1. Ca2[B3O4(OH)4]Cl (P21/c): r²SCAN theoretical minimum direct band gap 6.44 eV